| formula | space group | system | functional | remark | ²⁹Si HFC A<sub>xx</sub> (principal value of smallest magnitude) [MHz] | ²⁹Si A-tensor principal component of second-largest magnitude [MHz] | largest-magnitude principal value of the ²⁹Si hyperfine tensor [MHz] |
|---|---|---|---|---|---|---|---|
| diamond cubic Si | Fd-3m | In on Si's site next to Sn on Si's site, charge 0, spin 1/2, about C3v symmetry, nucleus: Si with 4 Si at 2.34 to 2.36 Å, 7.87 Å from the atom with the most spin, mean of 3 alike | hybrid DFT (HSE06) | the isotropic part lacks core polarization | -3.43 | -3.68 | -9.19 |